Computed values

r²SCAN+rVV10 gives a short-circuited Ru(0001)/HfO2(111)/Ru(0001) capacitor with a polar Pca2_1 film (6 cation planes thick, hcp Ru strained to fit the film, abrupt single-domain model, polarization counted from cubic fluorite, polarized from bottom to top, with one O vacancy just above cation plane 5 from the bottom (by its place in the cubic fluorite), on a site that is fourfold in the bulk, one per 45 Å², neutral cell, planes counted from the interface that the polarization points away from) (remark: not checked against measurements) an out-of-plane component of the cation–anion relative polar displacement for cation layer 1 of 0.12 Å, an out-of-plane component of the cation–anion relative polar displacement for cation layer 2 of 0.15 Å, an out-of-plane component of the cation–anion relative polar displacement for cation layer 3 of 0.14 Å, an out-of-plane component of the cation–anion relative polar displacement for cation layer 4 of 0.16 Å, an out-of-plane component of the cation–anion relative polar displacement for cation layer 5 of 0.15 Å and an out-of-plane component of the cation–anion relative polar displacement for cation layer 6 of 0.47 Å.